crystal, symmetry, case, method, result, lab value
SnCa6Se2S6, No. 225, -, HSE06, density 3.104 g/cm³; mean distance to the nearest neighbour 2.745 Å; lattice constant a 11.49 Å; mean distance from the Sn site to its 6 nearest neighbours 2.598 Å, -
Al2Ga2AsSb3, No. 160, -, r²SCAN, density 4.757 g/cm³; mean distance to the nearest neighbour 2.586 Å; lattice constant a 4.278 Å; lattice constant c 41.86 Å; mean distance from the As site to its 4 nearest neighbours 2.549 Å, -
InKS2, No. 156, -, HSE06, density 3.455 g/cm³; mean distance to the nearest neighbour 2.744 Å; lattice constant a 3.920 Å; lattice constant c 7.874 Å; mean distance from the K site to its 4 nearest neighbours 3.042 Å, -
Y2Mn2IrRuGe4, C222, -, r²SCAN, density 8.324 g/cm³; mean distance to the nearest neighbour 2.587 Å; lattice constant a 5.689 Å; lattice constant b 10.75 Å; lattice constant c 5.686 Å; mean distance from Ru to its 4 nearest neighbours 2.451 Å, -
Ag2Ga2TeSe3, C2, -, HSE06, density 5.636 g/cm³; mean distance to the nearest neighbour 2.512 Å; lattice constant a 12.77 Å; lattice constant b 6.067 Å; lattice constant c 6.179 Å; β of the conventional cell 117.6 °, -
VTa3C2, No. 6, -, r²SCAN, density 13.03 g/cm³; mean distance to the nearest neighbour 2.121 Å; lattice constant a 4.856 Å; lattice constant b 3.069 Å; lattice constant c 5.284 Å; β of the conventional cell 90.47 °, -
SrNiCuZn, R3m, -, r²SCAN, density 5.752 g/cm³; mean distance to the nearest neighbour 2.559 Å; lattice constant a 4.187 Å; lattice constant c 15.70 Å; mean distance from the Zn site to its 6 nearest neighbours 2.440 Å, -
Cu6Ir2HgMg3, No. 160, -, r²SCAN, density 9.832 g/cm³; mean distance to the nearest neighbour 2.582 Å; lattice constant a 4.843 Å; lattice constant c 25.92 Å; mean distance from Mg to its 16 nearest neighbours 2.959 Å; mean distance from Hg to its 16 nearest neighbours 2.970 Å, -
Re9C2N, P-62m, -, r²SCAN, density 19.29 g/cm³; mean distance to the nearest neighbour 2.286 Å; lattice constant a 4.899 Å; lattice constant c 7.101 Å; mean distance from N to its 6 nearest neighbours 2.151 Å; mean distance from C to its 6 nearest neighbours 2.146 Å, -
ordered Mg0.5Zn0.5Se, No. 115, 3:3 superlattice, r²SCAN, density 4.213 g/cm³; mean distance to the nearest neighbour 2.505 Å; lattice constant a 4.091 Å; lattice constant c 17.49 Å; mean distance from Zn to its 4 nearest neighbours 2.470 Å; mean distance from Mg to its 4 nearest neighbours 2.555 Å, -
PdGe, No. 166, -, r²SCAN, density 8.505 g/cm³; mean distance to the nearest neighbour 2.487 Å; lattice constant a 4.053 Å; lattice constant c 14.74 Å; mean distance from the Pd site to its 7 nearest neighbours 2.626 Å, -
TeS, No. 194, -, PBEsol, density 6.016 g/cm³; mean distance to the nearest neighbour 2.877 Å; lattice constant a 3.550 Å; lattice constant c 8.076 Å; shortest distance from Te to another atom 2.877 Å, -
Zr6ScGa2N3, C2/m, -, r²SCAN, density 6.402 g/cm³; mean distance to the nearest neighbour 2.430 Å; lattice constant a 5.613 Å; lattice constant b 9.683 Å; lattice constant c 7.594 Å; β of the conventional cell 103.5 °, -
CuAuSn, P4/nmm, -, r²SCAN, density 10.79 g/cm³; mean distance to the nearest neighbour 2.668 Å; lattice constant a 4.548 Å; lattice constant c 5.643 Å; mean distance from the Au site to its 4 nearest neighbours 2.652 Å, -
BiYO2Se, No. 63, -, HSE06, density 7.604 g/cm³; mean distance to the nearest neighbour 2.458 Å; lattice constant a 5.442 Å; lattice constant b 12.07 Å; lattice constant c 5.435 Å; mean distance from Bi to its 4 nearest neighbours 2.266 Å, -
VP, No. 109, -, r²SCAN, density 5.163 g/cm³; mean distance to the nearest neighbour 2.376 Å; lattice constant a 3.156 Å; lattice constant c 10.58 Å; shortest distance from V to another atom 2.376 Å, "VP (hexagonal, P63/mmc): density = 4.7 g/cm³"
Mo2TiB4, No. 71, -, r²SCAN, density 7.059 g/cm³; mean distance to the nearest neighbour 2.012 Å; lattice constant a 3.069 Å; lattice constant b 3.163 Å; lattice constant c 13.72 Å; mean distance from the Mo site to its 7 nearest neighbours 2.346 Å, -
Rh2CaGeP, No. 107, -, PBEsol, density 7.063 g/cm³; mean distance to the nearest neighbour 2.512 Å; lattice constant a 4.029 Å; lattice constant c 10.12 Å; mean distance from the Ca site to its 20 nearest neighbours 3.322 Å, -
KAgGeCl6, F-43m, -, HSE06, density 3.164 g/cm³; mean distance to the nearest neighbour 2.542 Å; lattice constant a 9.682 Å; mean distance from the Ag site to its 12 nearest neighbours 3.426 Å, -
WCrCl2F4, No. 12, -, PBEsol, density 4.305 g/cm³; mean distance to the nearest neighbour 2.052 Å; lattice constant a 11.05 Å; lattice constant b 5.592 Å; lattice constant c 5.481 Å; β of the conventional cell 119.3 °, -
TaWMo2As4, Pmm2, -, r²SCAN, density 10.80 g/cm³; mean distance to the nearest neighbour 2.558 Å; lattice constant a 3.357 Å; lattice constant b 6.730 Å; lattice constant c 5.827 Å; mean distance from the As site to its 6 nearest neighbours 2.568 Å, -
PbSnSi2Te6, No. 149, -, r2SCAN+rVV10, density 5.826 g/cm³; mean distance to the nearest neighbour 2.598 Å; lattice constant a 7.179 Å; lattice constant c 7.329 Å; mean distance from Sn to its 6 nearest neighbours 3.018 Å; mean distance from Pb to its 6 nearest neighbours 3.207 Å, -
Se, No. 154, -, HSE06+D3, density 4.210 g/cm³; mean distance to the nearest neighbour 2.333 Å; lattice constant a 8.187 Å; lattice constant c 4.829 Å; mean distance from the Se site to its 2 nearest neighbours 2.333 Å, Se (phase not stated): density = 4.79 g/cm³ (at STP)
Na3InI2Cl4, P-1, -, r²SCAN, density 3.261 g/cm³; mean distance to the nearest neighbour 2.695 Å; lattice constant a 7.153 Å; lattice constant b 7.278 Å; lattice constant c 7.339 Å; mean distance from Cl to its 4 nearest neighbours 2.800 Å, -
ordered PbGe0.6Si0.4, No. 160, -, r²SCAN, density 7.600 g/cm³; mean distance to the nearest neighbour 2.666 Å; lattice constant a 3.713 Å; lattice constant c 71.92 Å; mean distance from the Pb site to its 4 nearest neighbours 3.372 Å, -
AgPdY2, No. 225, -, r²SCAN, density 7.211 g/cm³; mean distance to the nearest neighbour 3.084 Å; lattice constant a 7.122 Å; mean distance from the Y site to its 8 nearest neighbours 3.084 Å, -
BaInBO3F2, P63/m, -, r²SCAN, density 5.437 g/cm³; mean distance to the nearest neighbour 1.839 Å; lattice constant a 5.021 Å; lattice constant c 9.762 Å; mean distance from the In site to its 5 nearest neighbours 2.091 Å, -
In2CuCo, No. 44, -, PBEsol, density 8.782 g/cm³; mean distance to the nearest neighbour 2.557 Å; lattice constant a 2.886 Å; lattice constant b 4.243 Å; lattice constant c 10.88 Å; mean distance from the In site to its 12 nearest neighbours 2.932 Å, -
Al4BAs3P2, No. 160, -, r²SCAN, density 3.335 g/cm³; mean distance to the nearest neighbour 2.306 Å; lattice constant a 3.839 Å; lattice constant c 47.44 Å; mean distance from the P site to its 4 nearest neighbours 2.361 Å, -
CuV, No. 221, -, r²SCAN, density 7.526 g/cm³; mean distance to the nearest neighbour 2.541 Å; lattice constant a 2.934 Å; mean distance from the Cu site to its 8 nearest neighbours 2.541 Å, -
YSc2N3, No. 164, -, r²SCAN, density 4.883 g/cm³; mean distance to the nearest neighbour 2.307 Å; lattice constant a 3.284 Å; lattice constant c 8.042 Å; mean distance from the Y site to its 6 nearest neighbours 2.384 Å, -
Tl6AsPO8, P3, -, r²SCAN, density 7.298 g/cm³; mean distance to the nearest neighbour 1.959 Å; lattice constant a 8.638 Å; lattice constant c 5.142 Å; mean distance from P to its 4 nearest neighbours 1.550 Å, -